DFT results

1. silicon-doped HfO<sub>2</sub> in the polar Pca2_1 phase, Si on 6.25% of cation sites, (001) film, -1% biaxial strain, Hf<sub>30</sub>Si<sub>2</sub>O<sub>64</sub> SQS cell, homogeneous polarization switching via the tetragonal phase: r2SCAN (remark: the same calculation in r2SCAN+rVV10 missed its lab check; the tetragonal structure is distorted; real films switch at far lower fields) E<sub>c</sub>,int from the path's maximum slope, forward direction 13.1 MV/cm, E<sub>c</sub>,int from the path's maximum slope, backward direction 20.2 MV/cm
2. hexagonal wurtzite AlN, (0001) film, -3% biaxial strain, homogeneous polarization switching via the h-BN-like structure: r2SCAN (remark: the same calculation in r2SCAN+rVV10 missed its lab check; real films switch at far lower fields) E<sub>c</sub>,int from the path's maximum slope, forward direction 53.9 MV/cm, E<sub>c</sub>,int from the path's maximum slope, backward direction 54.0 MV/cm
3. Hf<sub>0.5</sub>Zr<sub>0.5</sub>O<sub>2</sub> in the polar orthorhombic Pca2_1 structure with Gd replacing 3.12% and Ga replacing 3.12% of the cations, charge-balanced by vacancies on 1.56% of the O sites, unstressed, one Hf<sub>15</sub>Zr<sub>15</sub>GdGaO<sub>63</sub> SQS, uniform polarization inversion, SA-type oxygen displacement across the cation planes, Pbcm structure on the path: LDA (remark: the same calculation in r2SCAN+rVV10 missed its lab check; real films switch at far lower fields) E<sub>c</sub>,int from the path's maximum slope, forward direction 16.3 MV/cm, E<sub>c</sub>,int from the path's maximum slope, backward direction 15.7 MV/cm
4. substoichiometric polar Pca2_1 HfO<sub>2</sub> with uncompensated oxygen vacancies occupying 3.12% of the O sublattice, free of stress, Hf<sub>32</sub>O<sub>62</sub> per cell, coherent 180° polarization switching through the tetragonal (t) phase: LDA (remark: the same calculation in r2SCAN+rVV10 missed its lab check; real films switch at far lower fields) E<sub>c</sub>,int from the path's maximum slope, forward direction 19.0 MV/cm, E<sub>c</sub>,int from the path's maximum slope, backward direction 19.0 MV/cm
5. Lu-substituted wurtzite Al<sub>0.75</sub>Sc<sub>0.25</sub>N (12.5% cation-site substitution), fully relaxed, one Al<sub>30</sub>Sc<sub>12</sub>Lu<sub>6</sub>N<sub>48</sub> SQS, uniform switching through the layered hexagonal (P6_3/mmc) structure: r2SCAN (remark: the same calculation in r2SCAN+rVV10 missed its lab check; real films switch at far lower fields) E<sub>c</sub>,int from the path's maximum slope, forward direction 14.5 MV/cm, E<sub>c</sub>,int from the path's maximum slope, backward direction 14.3 MV/cm
6. In-substituted wurtzite Ga<sub>0.75</sub>Sc<sub>0.25</sub>N (4.17% cation-site substitution), fully relaxed, one Ga<sub>34</sub>Sc<sub>12</sub>In<sub>2</sub>N<sub>48</sub> SQS, uniform switching through the layered hexagonal (P6_3/mmc) structure: PBEsol (remark: the same calculation in r2SCAN+rVV10 missed its lab check; real films switch at far lower fields) E<sub>c</sub>,int from the path's maximum slope, forward direction 23.4 MV/cm, E<sub>c</sub>,int from the path's maximum slope, backward direction 23.4 MV/cm
7. titanium-doped Hf<sub>0.5</sub>Zr<sub>0.5</sub>O<sub>2</sub> in the polar Pca2_1 phase, Ti on 6.25% of cation sites, (111) epitaxial film, biaxial strain of -2%, alloy modelled by one Hf<sub>15</sub>Zr<sub>15</sub>Ti<sub>2</sub>O<sub>64</sub> SQS, spatially uniform switching by oxygen transit through the metal planes, via Pbcm: r²SCAN+rVV10 (remark: this method missed its lab check; real films switch at far lower fields) E<sub>c</sub>,int from the path's maximum slope, forward direction 14.0 MV/cm, E<sub>c</sub>,int from the path's maximum slope, backward direction 13.8 MV/cm
8. B-substituted wurtzite GaN (20.8% cation-site substitution), fully relaxed, one Ga<sub>38</sub>B<sub>10</sub>N<sub>48</sub> SQS, uniform switching through the layered hexagonal (P6_3/mmc) structure: r2SCAN (remark: the same calculation in r2SCAN+rVV10 missed its lab check; real films switch at far lower fields) E<sub>c</sub>,int from the path's maximum slope, forward direction 39.1 MV/cm, E<sub>c</sub>,int from the path's maximum slope, backward direction 37.4 MV/cm